First-principles data

Formula & Space group & System & Method & Remark & Result \\
\hline
TiTa2B4 & Immm, orthorhombic & - & DFT-r2SCAN & - & ⟨V_Bader⟩(Ti) 8.4 Å³; ⟨V_Bader⟩(Ta) 12.9 Å³; ⟨V_Bader⟩(B) 9.1 Å³ \\
VZnGa & P4/nmm, tetragonal & - & DFT-r2SCAN & - & Zn quadrupolar coupling constant C_Q (absolute value) 17.5 MHz; max. NQR freq. (Zn) 5.24 MHz; V_zz at the Ga nucleus -4.29 ×10²¹ V/m²; EFG asymmetry (Ga) 0.00; Ga quadrupolar coupling constant C_Q (absolute value) 17.8 MHz; max. NQR freq. (Ga) 8.88 MHz \\
alluaudite-type AgCo3(HPO4)2(PO4) & - & - & r2SCAN+U & - & P 3p orbital occupancy per atom 1.1; P 3p-band center vs. VBM (occupied states) -6.21 eV; O 2p orbital occupancy per atom 5.1; O 2p-band center vs. VBM (occupied states) -4.05 eV \\
CuScSe2 & C2/m, monoclinic & - & DFT-r2SCAN & - & electron effective mass m_n* (density of states) 0.58 m_0; 300 K effective density of conduction-band states N_C 1.1e+19 per cm³; gap to the next-higher conduction band 0.65 eV; effective mass of a hole (m*_h) 0.53 m_0; valence-band density-of-states effective mass 0.86 m_0; effective density of states at the valence band edge at 300 K 2e+19 per cm³ \\
ZrTiRh & Imma, orthorhombic & - & DFT-r2SCAN & - & interband contribution to ε_2 at 0.5 eV 44; interband contribution to ε_2 at 0.75 eV 52; interband contribution to ε_2 at 1 eV 45; interband contribution to ε_2 at 1.25 eV 40; interband contribution to ε_2 at 1.5 eV 35; interband contribution to ε_2 at 2 eV 26 \\
LaRh2As2 & I4/mmm, tetragonal & - & DFT-r2SCAN & - & reflectance at a wavelength of 450 nm 46 %; reflectance at a wavelength of 550 nm 52 %; reflectance at a wavelength of 633 nm 51 %; reflectance at a wavelength of 650 nm 51 % \\
YScAgAl & F-43m, cubic & - & DFT-r2SCAN & - & Fermi-level density of states 0.59 per eV per atom \\
C7H10AgN3O3 & P-1 & - & r2SCAN+rVV10 & - & Ag 4d orbital occupancy per atom 9.8; Ag 4d-band center vs. VBM (occupied states) -2.36 eV; C 2p orbital occupancy per atom 2.8; C 2p-band center vs. VBM (occupied states) -5.69 eV; O 2p orbital occupancy per atom 4.5; O 2p-band center vs. VBM (occupied states) -3.91 eV \\
Ni6Rh5Cu & Cmmm, orthorhombic & - & DFT-r2SCAN & - & resistivity–mean free path product along the worst axis 11.3 ×10⁻¹⁶ Ω m²; spin polarization of the current 56 % \\
TmAuAl & Pnma, orthorhombic & - & DFT-r2SCAN & - & Re(ε) at 633 nm -0.62; Im(ε) at 633 nm 17 \\
ScZr2Sn & Cmcm, orthorhombic & - & DFT-r2SCAN & - & B_0 82 GPa \\
In7S10 & R32, rhombohedral & - & r2SCAN+rVV10 & - & K/G 1.57; longitudinal speed of sound 3.07 km s⁻¹; transverse speed of sound 1.80 km s⁻¹; v_m 2.00 km s⁻¹; Debye temperature (Θ_D) 200 K; minimum lattice contribution to the thermal conductivity 0.42 W m-1 K-1 \\
FeCl2·2H2O & C2/m & - & r2SCAN+U+rVV10 & - & VB1–VB2 splitting in the spin channel of the VBM 0.79 eV \\
SrAgSn2 & Cmcm & - & DFT-r2SCAN & - & interband contribution to ε_2 at 0.5 eV 39; interband contribution to ε_2 at 0.75 eV 27; interband contribution to ε_2 at 1 eV 34; interband contribution to ε_2 at 1.25 eV 23; interband contribution to ε_2 at 1.5 eV 17; interband contribution to ε_2 at 2 eV 18 \\
UTe2Br2 & P-1, triclinic & - & r2SCAN+rVV10 & - & E above hull 32 meV/atom; cohesion energy 3.93 eV per atom; theoretical density 6.18 g/cm³; formation energy with SOC -1.124 eV per atom \\
SrPd2P2 & I4/mmm, tetragonal & - & DFT-r2SCAN & - & orbital-resolved DOS at E_F for Sr 4d (eV⁻¹ per Sr atom) 0.23; orbital-resolved DOS at E_F for Pd 4d (eV⁻¹ per Pd atom) 0.33; orbital-resolved DOS at E_F for P 3p (eV⁻¹ per P atom) 0.35 \\
PtGaCrO6 & P42nm & - & DFT-r2SCAN & - & ⟨V_Bader⟩(Pt) 11.8 Å³; ⟨V_Bader⟩(Ga) 6.8 Å³; ⟨V_Bader⟩(Cr) 6.7 Å³; ⟨V_Bader⟩(O) 10.8 Å³ \\
Hf3Rh2PdAl3 & P-62m, hexagonal & - & DFT-r2SCAN & - & E_form -0.88 eV per atom \\
Zr6BBi2 & P-62m, hexagonal & - & DFT-r2SCAN & - & volume-normalised absorption cross-section of a small spherical particle in water over 400–700 nm 13 μm²/μm³; volume-normalised absorption cross-section of a small spherical particle in water over 700–1350 nm 4.1 μm²/μm³ \\
Y5CTe5 & C2/m, monoclinic & - & r2SCAN+rVV10 & - & CIE L* 63; a* 1; CIELAB b* -1; CIE 1976 a,b chroma 2 \\
NbMnNi2 & P4/mmm, tetragonal & - & DFT-r2SCAN & - & net magnetization 0.47 μB per atom \\
VNi5Pt2 & Pbam, orthorhombic & - & DFT-r2SCAN & - & V_zz at the V nucleus 2.61 ×10²¹ V/m²; EFG asymmetry (V) 0.01; V quadrupolar coupling constant C_Q (absolute value) 3.28 MHz; max. NQR freq. (V) 0.702 MHz \\
CuZnP2O7 & C2 & - & DFT-r2SCAN & - & electron effective mass m_n* (density of states) 9.7 m_0; 300 K effective density of conduction-band states N_C 7.5e+20 per cm³; spacing of the two lowest conduction bands in the spin channel of the CBM 3.35 eV; effective mass of a hole (m*_h) 9.9 m_0; valence-band density-of-states effective mass 12 m_0; effective density of states at the valence band edge at 300 K 1e+21 per cm³ \\
ZrRuSi & P-62m, hexagonal & - & DFT-r2SCAN & - & B_0 203 GPa \\
LiTaO3 & P4mm, tetragonal & - & r2SCAN with spin–orbit coupling & - & spin-orbit-induced spin splitting in the valence band 0.00 meV; spin-orbit-induced spin splitting in the conduction band 0.00 meV \\
C11H11CdNO5 & P-1, triclinic & - & r2SCAN+rVV10 & - & E_form -0.43 eV per atom \\
La4BiAsSe2 & P2/m, monoclinic & - & r2SCAN+rVV10 & - & ⟨V_Bader⟩(La) 23.9 Å³; ⟨V_Bader⟩(Bi) 42.9 Å³; ⟨V_Bader⟩(As) 36.4 Å³; ⟨V_Bader⟩(Se) 34.6 Å³ \\
Ca3Tb2PuN6 & C2/m, monoclinic & - & DFT-HSE06 & 4f levels left out & computed E_g (direct) 1.71 eV \\
BaNi2As4 & Fddd, orthorhombic & - & DFT-r2SCAN & - & ⟨V_Bader⟩(Ba) 26.3 Å³; ⟨V_Bader⟩(Ni) 14.7 Å³; ⟨V_Bader⟩(As) 22.6 Å³ \\
Ag4BiSb & F-43m, cubic & Sb-121 Mossbauer data & DFT-r2SCAN & - & δ(Sb) relative to InSb -4.53 mm/s; quadrupolar coupling constant at the Sb nucleus 0.00 mm/s \\
Sn(SO4)2·2H2O & P21/c, monoclinic & - & r2SCAN+rVV10 & - & slope of E_g versus pressure 83.4 meV/GPa; computed derivative of the band gap with respect to ln V -2.57 eV; computed direct-gap volume deformation potential a_V -2.71 eV; bulk modulus of elasticity 30.8 GPa \\
Ba5RhAu2O & Cmc21, orthorhombic & - & DFT-r2SCAN & - & volume per atom 34.1 Å³ per atom \\